First-principles data

Task: estimate the rev-vdW-DF2 result for Zr on W's site beside an adatom of H in free-standing monolayer 2H-WS2 (remark: the same atoms are lower as another defect; not checked against measurements).
Answer: binding energy (positive if they attract) (between neutral defects) 1.52 eV

Q: What does r²SCAN+rVV10 give for atomic H adsorbed on amorphous Si2N2O with 1.7 NH2, 3.4 OH and 3.4 NH per nm² (coverage of 0.85 nm⁻²) (remark: not checked against measurements; one small patch, and a learned potential made the glass; the surface is metastable, as it has a lower form)?
A: The adsorption energy (negative if bound) is -0.17 eV and the adsorption energy (against half a free H2 molecule) is 2.16 eV.

Task: estimate the HSE result for $\mathrm{Te_{O}}$ in β-Ga$_{2}$O$_{3}$ [C2/m] (oxygen site having 3 gallium neighbours, mean distance 1.91 Å, excess of spin-up over spin-down worth 1 μB at charge +1 and 0 μB at charge 0) (remark: one charge is never the lowest (negative U); such values missed their lab check).
Answer: emission width at 0 K (electron capture at charge +1) 0.47 eV

Task: estimate the GGA-PBEsol result for Gd-doped polar orthorhombic Hf$_{0.5}$Zr$_{0.5}$O$_{2}$ (Pca2₁) with Gd on 6.25% of cation sites and charge-compensating vacancies on 1.56% of O sites ((001) film, +3% biaxial strain, Hf$_{15}$Zr$_{15}$Gd$_{2}$O$_{63}$ SQS cell, single domain, axis 1 = long axis, axis 3 ∥ P (fluorite reference)) (remark: not checked against measurements).
Answer: elastic constant C44 72 GPa, elastic constant C55 37 GPa and elastic constant C66 76 GPa

Task: estimate the LAK ΔSCF on r²SCAN geometries result for a Hf atom (bonded to 5 O at 2.02 to 2.13 Å and 1 N at 2.19 Å; 2.3 Å into the amorphous HfO2 from the electrode's outer plane) in a stack of TiN(001)/a-HfO$_{2}$/TiN(001) stack (remark: atoms' shifts narrowly missed their lab check; one small model of the interface; the stack has a lower, rebuilt form; a final state screened by an electron from the metal, up to 1 eV under the poorly screened one; the oxide's binding energies are probably too high).
Answer: difference of the Hf 4f binding energy from that of gaseous HfF4 (the solid's counted from the Fermi level, and the gas's from the vacuum level) -8.86 eV

Q: What does r²SCAN ΔSCF on r²SCAN+rVV10 geometries give for a Si atom (in C7H9O2Si; bonded to 2 O and C, and to O of the surface) of the adsorbed product of the step O-SiPh(OMe)2* + H2O → O-SiPh(OH)(OMe)* + MeOH (earlier: SiPh(OMe)3 binds at O-H and loses OMe as MeOH) on hydroxylated α-cristobalite SiO$_{2}$(101) (single silanols, 4.9 OH/nm²) (surface coverage 0.61 nm⁻²) (remark: not checked against measurements; the product may have lower forms)?
A: The core-level Si 2p3/2 binding-energy shift (relative to Si bonded to 3 O and C in gaseous SiPh(OMe)3) is 0.58 eV, the initial-state part of the Si 2p3/2 shift (relative to Si bonded to 3 O and C in gaseous SiPh(OMe)3) is 1.14 eV and the final-state (screening) part of the Si 2p3/2 shift (relative to Si bonded to 3 O and C in gaseous SiPh(OMe)3) is -0.56 eV.

Q: What does r²SCAN give for a Ga atom (bonded to 4 O; 3.77 Å from the defect) at an O vacancy (charge 0; the missing O was bonded to 2 In and 1 Ga; nearest metals Ga at 1.7 Å, In at 2.0 Å, In at 2.5 Å, Zn at 2.9 Å and In at 3.0 Å) in non-crystalline InGaZnO$_{4}$ formed by cooling at 270 kelvin per picosecond (remark: not checked against measurements; a learned potential made the glass; with the core hole its sign may differ)?
A: The initial-state Ga 1s binding-energy shift (relative to its element's mean in the defect-free film) is -0.03 eV and the initial-state Ga 1s binding-energy shift (relative to the same atom without the defect) is -0.06 eV.

Task: estimate the r²SCAN-D4//rev-vdW-DF2 result for solid Mo(C5Me5)(CH2SiMe3)O2 (CH2SiMe3 has SMILES C[Si](C)(C)[CH2-]) (molecular crystal, space group Pnma, 4 formula units per primitive cell, hypothetical packing copied from the W analogue) (remark: the same calculation in rev-vdW-DF2 missed its lab check on differences between like compounds).
Answer: static sublimation energy (no vibrations) 113.1 kJ/mol, sublimation enthalpy at 298 K (estimated as the static energy minus 2RT) 108.2 kJ/mol and D4 dispersion part of the static sublimation energy 71.3 kJ/mol